Computed values

freestanding ZnO thin film with (10-10) orientation and 6 cation layers derived from the wurtzite structure (P63mc), p(2×1) cell, clean slab; r2SCAN+rVV10 (remark: not checked against measurements; the k-mesh can miss a band edge); VBM depth below the mean vacuum level of the two faces: 5.92 eV; E_vac − E_CBM averaged over both faces: 4.80 eV; calculated E_gap (counting any surface states): 1.11 eV
freestanding HfO₂ membrane with (100) faces and 6 cation layers, derived from the polar oIII polymorph (Pca2_1), polar c axis, +3% in-plane biaxial strain, unpassivated; HSE06 on r2SCAN+rVV10 geometries (remark: not checked against measurements; it may have no barrier to the lower form; only metastable; the k-mesh can miss a band edge); VBM depth below the mean vacuum level of the two faces: 8.13 eV; E_vac − E_CBM averaged over both faces: 2.55 eV; calculated E_gap (counting any surface states): 5.58 eV
a free-standing (001) film of 3 cation layers cut from rutile (P42/mnm) GeO2, bare, held to its symmetry; HSE06 on r2SCAN+rVV10 geometries (remark: this method missed its lab check; keeps its phase only while its symmetry is held; the k-mesh can miss a band edge); E_vac − E_VBM(bulk) averaged over both surfaces: 8.66 eV
free-standing Hf₀.₅Zr₀.₅O₂ slab (parent phase: antipolar orthorhombic Pbca, orientation: (100), cation layers: 7), Miller indices referred to a 10.0 × 5.2 × 5.1 Å cell, alternating Hf and Zr planes, clean surface; r2SCAN+rVV10 (remark: the same calculation in HSE06 missed its lab check; the k-mesh can miss a band edge); IP (bulk VBM, higher-vacuum-level side): 7.91 eV; ionization energy from the bulk VBM at the surface with the lower vacuum level: 7.77 eV
free-standing (100) slab of tetragonal (P42/nmc) ZrO₂ with 8 cation layers, indices referred to a 3.6 × 3.6 × 5.2 Å cell, 1 × (2 N substituting for 3 O) per 37 Å² surface cell on each side; r2SCAN+rVV10 (remark: not checked against measurements; it may have no barrier to the lower form; only metastable; the k-mesh can miss a band edge); VBM depth below the mean vacuum level of the two faces: 5.67 eV; E_vac − E_CBM averaged over both faces: 2.02 eV; calculated E_gap (counting any surface states): 3.64 eV
free-standing (01-11) film of 6 cation layers cut from hexagonal (P-3m1) La2O3, indexed with a = 3.9 Å, b = 3.9 Å, c = 6.1 Å, (2×1) slab, each surface with 3 adsorbed H₂O per 55 Å²; r2SCAN+rVV10 (remark: the same calculation in HSE06 missed its lab check; sensitive to the arrangement of H; the k-mesh can miss a band edge); E_vac − E_VBM(bulk) averaged over both surfaces: 5.51 eV
a free-standing (100) film of 2 cation layers cut from α-PbO2-type (Pbcn) TiO2, indexed on a 4.5 × 5.5 × 4.9 Å cell, bare; HSE06 on r2SCAN+rVV10 geometries (remark: not checked against measurements; the film left that phase as it relaxed, and what it became depends on the search; the k-mesh can miss a band edge); VBM depth below the mean vacuum level of the two faces: 9.00 eV; E_vac − E_CBM averaged over both faces: 4.23 eV; calculated E_gap (counting any surface states): 4.77 eV
free-standing rock-salt (Fm-3m) MgO(100) slab with 8 cation layers, 2×2 cell, with 1 × (3 O replaced by 2 N) on each face per 35 Å² cell; r2SCAN+rVV10 (remark: not checked against measurements; the k-mesh can miss a band edge); VBM depth below the mean vacuum level of the two faces: 5.16 eV; E_vac − E_CBM averaged over both faces: 3.96 eV; calculated E_gap (counting any surface states): 1.20 eV
freestanding Al₂O₃ thin film with (001) surfaces and 6 cation layers derived from the bulk θ structure (C2/m), indexed with a = 11.8 Å, b = 2.9 Å, c = 5.6 Å, (2×1) slab, each surface with 2 adsorbed NH₃ per 34 Å²; r2SCAN+rVV10 (remark: the same calculation in HSE06 missed its lab check; sensitive to the arrangement of H; the k-mesh can miss a band edge); E_vac − E_VBM(bulk) averaged over both surfaces: 6.12 eV
freestanding GaN thin film with (10-10) orientation and 6 cation layers derived from the wurtzite structure (P63mc), 3 adsorbed HF per face in a 2×1 cell (33 Å²); one-shot HSE06 on r2SCAN+rVV10 orbitals and geometries (remark: not checked against measurements; some molecules are loosely bound and turn easily; sensitive to the arrangement of H; the k-mesh can miss a band edge); VBM depth below the mean vacuum level of the two faces: 8.77 eV; E_vac − E_CBM averaged over both faces: 5.25 eV; calculated E_gap (counting any surface states): 3.52 eV
free-standing rock-salt (Fm-3m) AlN(110) slab with 7 cation layers, uncovered surfaces; HSE06 on r2SCAN+rVV10 geometries (remark: this method missed its lab check; the k-mesh can miss a band edge); E_vac − E_VBM(bulk) averaged over both surfaces: 5.95 eV
freestanding HfO₂ membrane with (100) faces and 6 cation layers, derived from the polar oIII polymorph (Pca2_1), polar axis [001], bare (1×2) slab, 2 Y on Hf sites and 1 oxygen vacancy per 51 Å², dopants in the topmost cation layer; r2SCAN+rVV10 (remark: not checked against measurements; the doped film is only metastable; the k-mesh can miss a band edge); E_vac − E_VBM at the surface closest to the dopants: 6.48 eV; E_vac − E_VBM at the far surface: 7.67 eV; electron affinity Eea of the film face nearer the dopant atoms: 2.24 eV; E_vac − E_CBM at the far surface: 3.43 eV; calculated E_gap (counting any surface states): 4.25 eV
a free-standing (001) film of 6 cation layers cut from polar orthorhombic (Pca21) Hf0.5Zr0.5O2, polar axis c, Hf and Zr in alternate planes, 1×2 cell, with 2 × (OH⁻ added on the positive face and H⁺ added on the negative face), doped with 2 Y for Hf and 1 O vacancy per 53 Å² cell, dopants in the middle layers; one-shot HSE06 on r2SCAN+rVV10 orbitals and geometries (remark: not checked against measurements; the doped film is only metastable; includes a lasting rearrangement of the host; sensitive to the arrangement of H; the k-mesh can miss a band edge); ionisation energy of the positively polarised face: 7.52 eV; IE of the P⁻ face: 7.30 eV; electron affinity of the positive polar surface: 2.21 eV; E_vac − E_CBM at the negative polar face: 2.00 eV; calculated E_gap (counting any surface states): 5.31 eV